Computed values

amorphous InGaZnO$_{4}$ with a low mass density of 5.53 g cm⁻³, O atom (bonded to 1 In, 2 Ga and 1 Zn; 3.22 Å from the defect) at interstitial H (charge +1; as a hydroxyl; nearest metals In at 2.6 Å, In at 2.6 Å, Zn at 2.8 Å, Ga at 3.0 Å and Ga at 3.0 Å) by DFT-r2SCAN (remark: such values missed their lab check; a learned potential made the glass) -> ¹⁷O C_Q 3.92 MHz, asymmetry parameter of the nuclear quadrupole interaction 0.21